Calculations on a shorted capacitor of wurtzite Al0.67Sc0.33N (0001) between W(110) electrodes (8 cation planes thick, ordered alloy with zigzag chains of the rarer cation, bcc W strained to fit the film, abrupt single-domain model, with 1/3 N removed for each outermost cation at its top interface, polarized toward the top interface) with RPBE on r2SCAN+rVV10 geometries (remark: not checked against measurements; includes any change in the interface's reconstruction) yield an energy change from the stoichiometric interface (relative to N2 at 0 K, uncorrected) of 2.21 eV per N removed.
Calculations on an In atom (neighbours O at 2.11, 2.18, 2.18 and 2.20 Å; H at 1.79 Å; nearest metal Ga at 2.82 Å; 1.79 Å from the defect) at interstitial H (charge -1; as H on metal; nearest metals In at 1.8 Å, In at 2.1 Å, Ga at 2.7 Å, Ga at 2.8 Å and In at 3.2 Å) in amorphous indium gallium zinc oxide with an atomic ratio of In:Ga:Zn = 2:3:1 with HSE06 on r2SCAN geometries (remark: such values missed their lab check, which had only other elements; a learned potential made the glass; the structure isn't a minimum in HSE06; usually not the lowest form at this charge; includes a lasting rearrangement of the glass) yield a C_Q(¹¹⁵In) of 199 MHz and an electric field gradient asymmetry parameter of 0.03.
With LAK with a full core hole on r2SCAN geometries, we obtain for an O atom (neighbours Ga at 1.93 Å (which has 4 O), Zn at 2.02 Å (4 O), Zn at 2.02 Å (4 O), In at 2.11 Å (4 O); 3.98 Å from the defect) at an O vacancy (charge 0; the missing O was bonded to 1 In, 2 Ga and 1 Zn; nearest metals In at 1.6 Å, Ga at 2.0 Å, Zn at 2.1 Å, Ga at 2.2 Å and Zn at 3.6 Å) in amorphous indium gallium zinc oxide with an atomic ratio of In:Ga:Zn = 1:3:2 (1 eV broadening applied, energy calibrant: measured ZnO peak) (remark: such values missed their lab check; a learned potential made the glass) a X-ray absorption onset E_onset at the O K edge (0.25 Mb criterion) of 532.28 eV, an absorption-weighted mean photon energy ⟨E⟩ at the O K edge from 528 to 548 eV of 538.70 eV, an O K-edge XAS peak position (1st of 4 peaks) of 533.9 eV, an energy of the 2nd of 4 peaks in the O K-edge XANES of 535.9 eV, a position of the 3rd of 4 oxygen K-edge X-ray absorption peaks of 540.0 eV and a X-ray absorption peak energy Ep (O K edge, 4th of 4 peaks) of 543.9 eV.
Calculations on Os/Fe(100) (single adatom) with transition-state theory on RPBE (remark: the same calculation in r2SCAN+rVV10 missed its lab check on barriers; the prefactor is assumed, and may be tenfold off) yield a kex per path, adatom ↔ surface atom (T = 25 °C) of 0.047 s⁻¹, a kex per path, adatom ↔ surface atom (T = 100 °C) of 28 s⁻¹, a kex per path, adatom ↔ surface atom (T = 250 °C) of 40000 s⁻¹ and a kex per path, adatom ↔ surface atom (T = 400 °C) of 2.3e+06 s⁻¹.
With r²SCAN, we obtain for Ge on Si's site next to Pt on Si's site in diamond cubic Si (space group Fd-3m) (net spin 0 μB at charge 0 and 1 μB at charge -1) (remark: the spin is unsure; the pair isn't bound at some charges) a mass-weighted displacement ΔQ between charge states 0 and -1 of 2.97 amu^½ Å and a largest single-atom relaxation between charge states 0 and -1 of 0.18 Å.
With r²SCAN, we obtain for a Zn atom (bonded to 4 O; 2.63 Å from the defect) at interstitial H (charge -1; as H on metal; nearest metals Zn at 1.6 Å, In at 2.2 Å, Zn at 2.6 Å, Ga at 2.7 Å and Ga at 3.1 Å) in amorphous indium gallium zinc oxide with an atomic ratio of In:Ga:Zn = 1:3:6 (remark: not checked against measurements; a learned potential made the glass; usually not the lowest form at this charge; includes a lasting rearrangement of the glass; without the cell's charged background, about 0.2 eV higher per unit of positive charge; with the core hole its sign may differ) a ΔEB(Zn 1s, initial state) with respect to the pristine-film Zn average of 0.01 eV and a Zn 1s binding energy shift in the initial-state approximation, relative to the same atom without the defect of 0.06 eV.
With RPBE//rev-vdW-DF2, we obtain for SiH2I adsorbed on Si-terminated NbSi2(10-12) precovered with 7.8 CH3 per nm² (1.53 nm² cell) (remark: the same calculation in rev-vdW-DF2 missed its lab check on clean surfaces; the surface itself rearranges; an adsorbed state may be short-lived; a bond is so stretched that an adsorbate may be little more than its pieces; may include a further rebuilding of the surface; the clean surface was searched harder than the layer) an adsorption energy difference from the bare surface (positive if weaker) of 1.25 eV.
With transition-state theory with Eckart tunneling on r2SCAN-D4//ωB97X-D3(BJ), we obtain for the gas-phase ligand exchange Rh(Me-amd)(CO)2 + SiH3N(CH3)2 → Rh(N(CH3)2)(CO)2 + SiH3N(C(CH3)(NCH3))(CH3) (Me-amd: N,N'-dimethylacetamidinate) (remark: not checked against measurements; in ωB97M-V at 300 °C it's limited by the products' separation, so only an upper bound) a log₁₀ of the rate coefficient in cm³ molecule⁻¹ s⁻¹ at 100 °C in the high-pressure limit of -23.4, a log₁₀ of the rate coefficient in cm³ molecule⁻¹ s⁻¹ at 200 °C in the high-pressure limit of -20.4, a log₁₀ of the rate coefficient in cm³ molecule⁻¹ s⁻¹ at 300 °C in the high-pressure limit of -18.6 and a log₁₀ of the rate coefficient in cm³ molecule⁻¹ s⁻¹ at 400 °C in the high-pressure limit of -17.9.
Calculations on the fluorine-fluorine pair (FO–FO) in rutile (titanium(IV) oxide) (charge +1, spin 1/2, about C1 symmetry, nucleus: O with 3 Ti at 1.90 to 2.03 Å, 2.03 Å from the atom with the most spin) with HSE06 (remark: this charge is never the stable one) yield an isotropic ¹⁷O HFCC of 5.59 MHz, an anisotropic part b of the ¹⁷O hyperfine interaction (A∥ = a_iso + 2b) of -2.18 MHz, a ¹⁷O quadrupole coupling constant of 1.37 MHz, an asymmetry parameter η of 0.72, a local spin population from Voronoi analysis of 0.013 electrons and a s-orbital spin population in the atom's PAW sphere of -0.001 electrons.
With r²SCAN, we obtain for an In atom (bonded to 5 O; 2.91 Å from the defect) at an O vacancy (charge 0; the missing O was bonded to 1 In, 1 Ga and 1 Zn; nearest metals Ga at 1.7 Å, Zn at 1.8 Å, Zn at 2.6 Å, In at 2.9 Å and Ga at 3.7 Å) in amorphous In-Ga-Zn oxide (In:Ga:Zn = 2:1:2) (remark: such values missed their lab check, which had only other elements; a learned potential made the glass) a C_Q(¹¹⁵In) of 210 MHz and an electric field gradient asymmetry parameter of 0.19.
With ωB97M-V//ωB97X-D3(BJ), we obtain for the gas-phase dissociation Co(NH2)(iPr-amd)⁺ → Co(NH2) + iPr-amd⁺ (rearranged) (iPr-amd: N,N'-diisopropylacetamidinato) (remark: not checked against measurements; a ground state's spin is unsure; spin-contaminated) an energy of dissociation at 0 K of 2.27 eV.
Calculations on an O atom (of a hydroxyl; neighbours Ga at 1.88 Å (which has 3 O), Ga at 1.90 Å (4 O); H at 1.013 Å; 1.01 Å from the defect) at an O vacancy holding two H (charge +2; as one H on metal and a hydroxyl; the missing O was bonded to 1 In and 2 Ga; nearest metals Ga at 1.8 Å, Ga at 1.9 Å, In at 2.5 Å, Ga at 3.2 Å and Ga at 3.6 Å) in a-In-Ga-O (cation ratio In:Ga = 1:5) with r²SCAN (remark: not checked against measurements; a learned potential made the glass; without the cell's charged background, about 0.2 eV higher per unit of positive charge; with the core hole its sign may differ) yield a ΔEB(O 1s, initial state) with respect to the pristine-film O average of 0.97 eV and an O 1s binding energy shift in the initial-state approximation, relative to the same atom without the defect of 2.27 eV.
With r²SCAN, we obtain for one H atom captured by and sitting in an O vacancy of amorphous SnO2 (remark: a learned potential made the glass; not checked against measurements; the RPA puts such levels lower in energy; some of its traps are shallow in r2SCAN, and may ionise in a larger cell; at some sites another trap is over 1 eV lower) a standard deviation of the (+1/-1) charge transition level over sites of 0.47 eV and a site-to-site variation (standard deviation) of the +1/-1 level, after any energetically favorable hop at each charge of 0.50 eV.
Calculations on Rh on Ge's site in rutile GeO2 (space group P42/mnm) (charge 0, spin 1/2, about D2h symmetry, nucleus: Rh with 6 O at 1.93 to 1.95 Å, part of the defect and with the most spin) with DD-PBE0 on HSE06 geometries yield a local spin population from Voronoi analysis of 0.692 electrons.
With rev-vdW-DF2//r2SCAN+rVV10, we obtain for the etch step (*C)2(*CH)CH → the surface without it + CH2(g) (CH2 leaving, with its neighbour's H) on diamond(100)(2×1) with each dimer atom capped by one H (1.01 nm^2 surface supercell) (remark: r2SCAN+rVV10 missed its lab check on barriers; a spin crossing wasn't calculated; for the first to leave a perfect terrace; its electronic state is in doubt; no saddle was found; other bonds change too) a forward activation energy of 10.58 eV.
Calculations on oxygen vacancy (V_O) close to the interface between amorphous La2O3 and amorphous SiO2 (4.6 Å deep in the a-SiO2 layer measured from interface 2, bonded to 2 Si) with r²SCAN (remark: one site in one model; one charge is only metastable; the same calculation in HSE06 missed its lab check) yield a Fermi level above the amorphous La2O3 VBM at which charge states 0 and -1 have equal formation energy of 3.84 eV.